When Zr4NiZn in I422 is calculated with DFT-r2SCAN, the average Zr Bader charge is 0.68 e, the average Ni Bader charge is -1.44 e and the average Zn Bader charge is -1.27 e.